| compound | system | method | remark | result |
|---|---|---|---|---|
| CH$_{3}$CCH/Rh(100) | - | detailed balance with unit sticking on r2SCAN+rVV10//rev-vdW-DF2 | the same calculation in rev-vdW-DF2 missed its lab check on binding energies | log10 of the desorption rate constant in s⁻¹ (200 °C) -20.8; log10 of the desorption rate constant in s⁻¹ (300 °C) -14.1; log10 of the desorption rate constant in s⁻¹ (400 °C) -9.5 |
| cubic Y$_{2}$O$_{3}$ | Al$_\text{Y}$–O$_\text{i}$ center, charge +1, spin 1/2, on the Y site with 6 O at a mean 2.28 Å, about C1 symmetry, nucleus: O with 1 O at 1.44 Å and 3 Y at 2.24 to 2.37 Å, 3.42 Å from the atom with the most spin | PBEsol on HSE06 geometries | this charge is never the stable one | isotropic ¹⁷O hyperfine coupling a -2.78 MHz; axial ¹⁷O hyperfine coupling b (A∥ = a + 2b) -15.6 MHz; quadrupole coupling eQVzz/h of ¹⁷O -16.6 MHz; net spin on the atom (in its Voronoi cell) 0.088 electrons |